{"compound": "K24Ag7RhF48", "space_group": "P-1", "method": "r²SCAN", "remark": "the magnetic order is undecided", "magnetic moment per atom [μB per atom]": 0.13}
{"compound": "Pd3Au5", "space_group": "P-4m2", "method": "r²SCAN", "magnetic moment per atom [μB per atom]": 0.00}
{"compound": "Ca2CdAs2", "space_group": "Cmc21", "method": "r²SCAN", "magnetic moment per atom [μB per atom]": 0.00}
{"compound": "ScAl(BO3)2", "space_group": "R-3", "method": "r2SCAN+rVV10", "magnetic moment per atom [μB per atom]": 0.00}
{"compound": "Cu8Be15InGa8Te32", "space_group": "P-4", "method": "HSEsol", "magnetic moment per atom [μB per atom]": 0.00}
{"compound": "Fr3Sb2Cl9", "space_group": "Pnma", "method": "r2SCAN+rVV10", "magnetic moment per atom [μB per atom]": 0.00}
{"compound": "CaRh2O4", "space_group": "Pnma", "method": "r²SCAN", "magnetic moment per atom [μB per atom]": 0.00}
{"compound": "TbIrIn", "space_group": "P-62m", "method": "r2SCAN+rVV10", "remark": "4f moments left out", "magnetic moment per atom [μB per atom]": 0.00}
{"compound": "Ba8GeW16O51(TeO3)7", "space_group": "Cm", "method": "r²SCAN", "magnetic moment per atom [μB per atom]": 0.00}
{"compound": "CuTa2Te4", "space_group": "P21/m", "method": "r2SCAN+rVV10", "magnetic moment per atom [μB per atom]": 0.00}
{"compound": "Sm3Cu4Ge4", "space_group": "Immm", "method": "r²SCAN", "remark": "4f moments left out", "magnetic moment per atom [μB per atom]": 0.00}
{"compound": "ScNi3Si2", "space_group": "Pmmn", "method": "r²SCAN", "magnetic moment per atom [μB per atom]": 0.00}
{"compound": "CeRhSb", "space_group": "Pnma", "method": "r²SCAN", "magnetic moment per atom [μB per atom]": 0.00}
{"compound": "Sc8Ti9PtB36", "space_group": "R-3m", "method": "r²SCAN", "magnetic moment per atom [μB per atom]": 0.00}
{"compound": "CaNiAl4", "space_group": "Cmcm", "method": "r²SCAN", "magnetic moment per atom [μB per atom]": 0.00}
{"compound": "Hf3Ni3Sb4", "space_group": "I-43d", "method": "HSE06+D3", "magnetic moment per atom [μB per atom]": 0.00}
{"compound": "Mn3Co3Ga2", "space_group": "Pmmm", "method": "r²SCAN", "remark": "the magnetic order is undecided", "magnetic moment per atom [μB per atom]": 1.92}
{"compound": "margarosanite (Ca2PbSi3O9)", "method": "r2SCAN+rVV10", "magnetic moment per atom [μB per atom]": 0.00}
{"compound": "zinc-blende CdS", "space_group": "F-43m", "method": "r²SCAN", "magnetic moment per atom [μB per atom]": 0.00}
{"compound": "Ni5Al6", "space_group": "Immm", "method": "r²SCAN", "magnetic moment per atom [μB per atom]": 0.00}
{"compound": "Bi12In20PoSe47", "space_group": "P1", "method": "HSEsol", "magnetic moment per atom [μB per atom]": 0.00}
{"compound": "ZrTi2O6", "space_group": "P1", "method": "r2SCAN+U", "magnetic moment per atom [μB per atom]": 0.00}
{"compound": "germanium(II) sulfide (GeS)", "space_group": "Cmcm", "method": "r2SCAN+D4", "magnetic moment per atom [μB per atom]": 0.00}
{"compound": "Cu24MnSn3W4S32", "space_group": "I-42m", "method": "r²SCAN", "magnetic moment per atom [μB per atom]": 0.05}